First-principles data

| formula | symmetry | system | functional | remark | result |
|---|---|---|---|---|---|
| ScBi2S4Cl | C2/m | (010) surface, 5.9 Å film | r²SCAN+D3(BJ)-ATM | doubtful: it includes the strain energy of another functional's geometry | surface energy 0.89 J/m2 |
| PtCoRuTa | Pmmm, No. 47 | Zn incorporated on the Co sublattice, 1 of 8 replaced | HSE06 | - | density of states within about 0.4 eV of the Fermi level 0.319 states/eV per atom |
| HfCoNi4 | F-43m | Au substituting for Ni, 1 in 16 | PBEsol | - | substitution energy 0.62 eV |
| ordered W0.6Mo0.4SSe | Cm, No. 8 | - | r²SCAN+D3(BJ)-ATM | - | energy of formation -0.85 eV/atom |
| Sr2AuBi | P4/mmm | neutral Sr vacancy, 32-atom cell | r2SCAN | - | mean outward shift of the defect site's first shell of neighbours 0.178 Å; largest shift of a host atom 0.477 Å |
| InHg2AgSe4 | Ama2, No. 40 | - | PBEsol | - | energy of formation -0.28 eV/atom |
| Al2InTi3 | P4/mmm, No. 123 | (110) slab, 8.1 Å thick film | rev-vdW-DF2 | doubtful: it includes the strain energy of another functional's geometry | surface energy 1.69 J/m2 |
| CrW2Se4Te2 | P3m1, No. 156 | neutral Cr vacancy, periodic cell with 36 atoms | optB88-vdW | doubtful: the moment doesn't fit the electron count, so bands are partly filled on this k-mesh | computed gap between filled and empty levels 0.000 eV |